First-principles data

According to r²SCAN, orthorhombic CaRhGe3 (Cmmm, orthorhombic) has a bulk resistivity times mean free path along the axis where the product is largest of 28.8 ×10⁻¹⁶ Ω m². According to r²SCAN, tetragonal CoNi6Pd (P4/mmm, tetragonal) has a bulk resistivity times mean free path along the axis where the product is largest of 8.02 ×10⁻¹⁶ Ω m² and a charge-current spin polarization P_j of 48 %. According to r²SCAN, Mg5Bi (Pmmn) has a bulk resistivity times mean free path along the axis where the product is largest of 17.3 ×10⁻¹⁶ Ω m². At the r²SCAN level, monoclinic Sc4NiGa (C2/c, monoclinic) shows a bulk resistivity times mean free path along the axis where the product is largest of 35.0 ×10⁻¹⁶ Ω m² and a charge-current spin polarization P_j of 16 %. At the r²SCAN level, monoclinic Ca4GeSb (C2/c, monoclinic) shows a bulk resistivity times mean free path along the axis where the product is largest of 575 ×10⁻¹⁶ Ω m² and a charge-current spin polarization P_j of 3 %. At the r²SCAN level, tetragonal Hf2Pd9Te (P4/mmm, tetragonal) shows a bulk resistivity times mean free path along the axis where the product is largest of 50.6 ×10⁻¹⁶ Ω m². At the r²SCAN level, TiPd5Sn (P4/mmm) shows a bulk resistivity times mean free path along the axis where the product is largest of 40.0 ×10⁻¹⁶ Ω m². At the r²SCAN level, tetragonal Nb2Ni9Ga (P4/mmm, tetragonal) shows a bulk resistivity times mean free path along the axis where the product is largest of 41.0 ×10⁻¹⁶ Ω m². At the r2SCAN+rVV10 level, orthorhombic SrIrSb2 (Immm, orthorhombic) shows a bulk resistivity times mean free path along the axis where the product is largest of 46.8 ×10⁻¹⁶ Ω m². At the r²SCAN level, tetragonal La2MnNi4Ge3 (P-4m2, tetragonal) shows a bulk resistivity times mean free path along the axis where the product is largest of 58.9 ×10⁻¹⁶ Ω m². According to r²SCAN, YPd8P2 (C2/m) has a bulk resistivity times mean free path along the axis where the product is largest of 22.2 ×10⁻¹⁶ Ω m². At the r²SCAN level, tetragonal ordered Hf0.5Zr0.5Fe (P4/mmm, tetragonal) shows a bulk resistivity times mean free path along the axis where the product is largest of 23.0 ×10⁻¹⁶ Ω m². According to r²SCAN, YMg2Ni (Cmcm) has a bulk resistivity times mean free path along the axis where the product is largest of 26.2 ×10⁻¹⁶ Ω m². According to r²SCAN, tetragonal MnCo2ZnC (P4/mmm, tetragonal) has a bulk resistivity times mean free path along the axis where the product is largest of 21.9 ×10⁻¹⁶ Ω m² and a charge-current spin polarization P_j of 10 %. At the r²SCAN level, monoclinic Sr2PdPt2 (C2/c, monoclinic) shows a bulk resistivity times mean free path along the axis where the product is largest of 44.0 ×10⁻¹⁶ Ω m². At the r²SCAN level, VNi6Al (P4/mmm) shows a bulk resistivity times mean free path along the axis where the product is largest of 52.1 ×10⁻¹⁶ Ω m².